Calculated properties

| crystal | symmetry | method | result |
|---|---|---|---|
| C14H14Cl2N2O4 | P-1, triclinic | r2SCAN+rVV10 | electrons per atom (filled shells, C 2p) 2.6; band centre from the valence band top (filled shells, C 2p) -5.02 eV; electrons per atom (filled shells, H 1s) 0.6; band centre from the valence band top (filled shells, H 1s) -5.79 eV; electrons per atom (filled shells, O 2p) 4.5; band centre from the valence band top (filled shells, O 2p) -3.81 eV |
| ScTi2Ir2 | Cmcm, orthorhombic | r²SCAN | electrons per atom (filled shells, Sc 3d) 1.9; band centre from the Fermi level (filled shells, Sc 3d) -2.75 eV; electrons per atom (filled shells, Ti 3d) 2.9; band centre from the Fermi level (filled shells, Ti 3d) -2.29 eV; electrons per atom (filled shells, Ir 5d) 8.0; band centre from the Fermi level (filled shells, Ir 5d) -3.63 eV |
| Zr6ZnGa5 | Immm | r²SCAN | electrons per atom (filled shells, Ga 4p) 2.3; band centre from the Fermi level (filled shells, Ga 4p) -2.68 eV |
| Rb3Nd2HoTe6 | C2/m, monoclinic | r2SCAN+rVV10 | electrons per atom (filled shells, Te 5p) 4.8; band centre from the valence band top (filled shells, Te 5p) -1.57 eV |
| RbUBS4 | P21/m | r²SCAN | electrons per atom (filled shells, S 3p) 4.5; band centre from the valence band top (filled shells, S 3p) -2.83 eV |
| CrSn2O5 | P-1 | r2SCAN+U | electrons per atom (filled shells, O 2p) 5.0; band centre from the Fermi level (filled shells, O 2p) -5.58 eV |
| KAuAt4O12 | C2, monoclinic | r²SCAN | electrons per atom (filled shells, K 3p) 6.0; band centre from the valence band top (filled shells, K 3p) -10.79 eV; electrons per atom (filled shells, Au 5d) 8.7; band centre from the valence band top (filled shells, Au 5d) -3.44 eV; electrons per atom (filled shells, At 6p) 2.0; band centre from the valence band top (filled shells, At 6p) -5.07 eV |
| Cs2RbInAs2 | Ibam, orthorhombic | r2SCAN+rVV10 | electrons per atom (filled shells, Cs 5p) 5.9; band centre from the valence band top (filled shells, Cs 5p) -9.61 eV; electrons per atom (filled shells, Rb 4p) 6.0; band centre from the valence band top (filled shells, Rb 4p) -12.08 eV; electrons per atom (filled shells, In 5s) 1.1; band centre from the valence band top (filled shells, In 5s) -5.14 eV |
| Ca2Mg2GeSi | P4mm, tetragonal | r²SCAN | electrons per atom (filled shells, Ge 4s) 1.7; band centre from the valence band top (filled shells, Ge 4s) -8.31 eV; electrons per atom (filled shells, Ge 4p) 4.5; band centre from the valence band top (filled shells, Ge 4p) -2.02 eV; electrons per atom (filled shells, Si 3p) 4.5; band centre from the valence band top (filled shells, Si 3p) -2.04 eV |
| NaIn(BF4)2 | P-3 | r²SCAN | electrons per atom (filled shells, In 5s) 1.9; band centre from the valence band top (filled shells, In 5s) -0.54 eV; electrons per atom (filled shells, In 5p) 0.3; band centre from the valence band top (filled shells, In 5p) -4.19 eV; electrons per atom (filled shells, B 2p) 0.8; band centre from the valence band top (filled shells, B 2p) -6.47 eV |
| Ce4N2Se3 | C2/c, monoclinic | r²SCAN | electrons per atom (filled shells, Se 4p) 4.6; band centre from the Fermi level (filled shells, Se 4p) -3.61 eV |
| Rb2Zn3AcF12 | R-3m, rhombohedral | r²SCAN | electrons per atom (filled shells, Rb 4p) 6.0; band centre from the Fermi level (filled shells, Rb 4p) -7.67 eV; electrons per atom (filled shells, Zn 3d) 9.8; band centre from the Fermi level (filled shells, Zn 3d) -3.72 eV; electrons per atom (filled shells, Ac 6d) 0.8; band centre from the Fermi level (filled shells, Ac 6d) -2.93 eV |
| LuNbOs2 | P4/mmm | r²SCAN | electrons per atom (filled shells, Os 5d) 7.0; band centre from the Fermi level (filled shells, Os 5d) -3.04 eV |
| Sc5Mg2Pt2In | P4/mbm, tetragonal | r²SCAN | electrons per atom (filled shells, In 5p) 2.9; band centre from the Fermi level (filled shells, In 5p) -1.98 eV |
| Ba5Ag2Sn | I4/mcm, tetragonal | r²SCAN | electrons per atom (filled shells, Ba 5p) 6.0; band centre from the Fermi level (filled shells, Ba 5p) -14.54 eV; electrons per atom (filled shells, Ag 4d) 9.9; band centre from the Fermi level (filled shells, Ag 4d) -4.93 eV; electrons per atom (filled shells, Sn 5s) 1.8; band centre from the Fermi level (filled shells, Sn 5s) -6.59 eV |
| PrOs2 | Fd-3m | r²SCAN | electrons per atom (filled shells, Pr 5d) 2.3; band centre from the Fermi level (filled shells, Pr 5d) -2.58 eV; electrons per atom (filled shells, Os 5d) 6.9; band centre from the Fermi level (filled shells, Os 5d) -2.59 eV |
| C5H9NO4 | Ibam, orthorhombic | r2SCAN+rVV10 | electrons per atom (filled shells, C 2p) 2.5; band centre from the valence band top (filled shells, C 2p) -4.32 eV; electrons per atom (filled shells, H 1s) 0.5; band centre from the valence band top (filled shells, H 1s) -5.79 eV; electrons per atom (filled shells, O 2p) 4.7; band centre from the valence band top (filled shells, O 2p) -2.77 eV |
| RhPdCuIn | F-43m, cubic | r²SCAN | electrons per atom (filled shells, In 5s) 1.1; band centre from the Fermi level (filled shells, In 5s) -6.32 eV; electrons per atom (filled shells, In 5p) 2.1; band centre from the Fermi level (filled shells, In 5p) -3.66 eV |
| Nb2Ni3Rh3 | Pmmm, orthorhombic | r²SCAN | electrons per atom (filled shells, Nb 4d) 4.1; band centre from the Fermi level (filled shells, Nb 4d) -3.44 eV; electrons per atom (filled shells, Ni 3d) 8.8; band centre from the Fermi level (filled shells, Ni 3d) -1.96 eV; electrons per atom (filled shells, Rh 4d) 8.3; band centre from the Fermi level (filled shells, Rh 4d) -3.19 eV |
| CsSrUBr6 | P-31c, trigonal | r2SCAN+U | electrons per atom (filled shells, Cs 5p) 6.0; band centre from the valence band top (filled shells, Cs 5p) -8.71 eV; electrons per atom (filled shells, U 6d) 1.7; electrons per atom (filled shells, U 5f) 3.2; band centre from the valence band top (filled shells, U 5f) -0.06 eV; electrons per atom (filled shells, Br 4p) 5.5 |
| Zr4V3WFe4 | Amm2, orthorhombic | r²SCAN | electrons per atom (filled shells, Zr 4d) 3.2; band centre from the Fermi level (filled shells, Zr 4d) -1.79 eV; electrons per atom (filled shells, V 3d) 3.9; band centre from the Fermi level (filled shells, V 3d) -1.57 eV; electrons per atom (filled shells, W 5d) 5.2; band centre from the Fermi level (filled shells, W 5d) -2.11 eV |
| MgZrTi | P4/nmm | r²SCAN | electrons per atom (filled shells, Zr 4d) 3.4; band centre from the Fermi level (filled shells, Zr 4d) -1.31 eV; electrons per atom (filled shells, Ti 3d) 2.9; band centre from the Fermi level (filled shells, Ti 3d) -1.17 eV |
| Ca2Pd5Sn | I4mm, tetragonal | r²SCAN | electrons per atom (filled shells, Pd 4d) 9.5; band centre from the Fermi level (filled shells, Pd 4d) -2.76 eV; electrons per atom (filled shells, Sn 5s) 1.4; band centre from the Fermi level (filled shells, Sn 5s) -7.99 eV; electrons per atom (filled shells, Sn 5p) 3.1; band centre from the Fermi level (filled shells, Sn 5p) -3.13 eV |
| FrInPb | P4/nmm | r²SCAN | electrons per atom (filled shells, Pb 6p) 2.9; band centre from the Fermi level (filled shells, Pb 6p) -1.83 eV |
| LiY3S4 | Pm-3m | r²SCAN | electrons per atom (filled shells, Y 4d) 2.1; electrons per atom (filled shells, S 3p) 4.8; band centre from the Fermi level (filled shells, S 3p) -4.99 eV |
| CsRbNpF6 | P-31c, trigonal | r2SCAN+U | electrons per atom (filled shells, Cs 5p) 6.0; band centre from the valence band top (filled shells, Cs 5p) -6.76 eV; electrons per atom (filled shells, Rb 4p) 6.0; band centre from the valence band top (filled shells, Rb 4p) -9.33 eV; electrons per atom (filled shells, Np 6d) 1.2; band centre from the valence band top (filled shells, Np 6d) -4.22 eV |
| V2WMo | Fm-3m, cubic | r²SCAN | electrons per atom (filled shells, V 3d) 3.9; band centre from the Fermi level (filled shells, V 3d) -1.58 eV; electrons per atom (filled shells, W 5d) 5.1; band centre from the Fermi level (filled shells, W 5d) -2.11 eV; electrons per atom (filled shells, Mo 4d) 5.4; band centre from the Fermi level (filled shells, Mo 4d) -2.15 eV |
| Ag4ZnGa | Pnma | r²SCAN | electrons per atom (filled shells, Ga 4p) 2.6; band centre from the Fermi level (filled shells, Ga 4p) -3.61 eV |
| V9GaGe2 | Pmmm | r²SCAN | electrons per atom (filled shells, Ge 4s) 1.3; band centre from the Fermi level (filled shells, Ge 4s) -9.64 eV; electrons per atom (filled shells, Ge 4p) 3.3; band centre from the Fermi level (filled shells, Ge 4p) -3.64 eV |
| La4Au3Al | Pmm2, orthorhombic | r²SCAN | electrons per atom (filled shells, La 5d) 2.2; band centre from the Fermi level (filled shells, La 5d) -2.02 eV; electrons per atom (filled shells, La 4f) 0.2; band centre from the Fermi level (filled shells, La 4f) -1.82 eV; electrons per atom (filled shells, Au 5d) 9.5; band centre from the Fermi level (filled shells, Au 5d) -5.03 eV |
| AgBS2O8 | P4/ncc, tetragonal | r²SCAN | electrons per atom (filled shells, O 2p) 4.8; band centre from the valence band top (filled shells, O 2p) -3.67 eV |
| triclinic bikitaite (LiAlSi2O6·H2O) | - | r²SCAN | electrons per atom (filled shells, O 2p) 5.2; band centre from the valence band top (filled shells, O 2p) -2.64 eV |